First-principles data

crystal; symmetry; method; blueshift of the highest-frequency Raman-active mode under 1% linear compression [1/cm]
stannite-type HgCu2GeTe4; -; r2SCAN+rVV10; 10.0
orthorhombic PtSmGe; Pnma; r2SCAN; 10.2
tetragonal BeCu2GeTe4; I-4; r2SCAN; 22.9
monoclinic Sc2GeTe4; C2/m; r2SCAN+rVV10; 6.42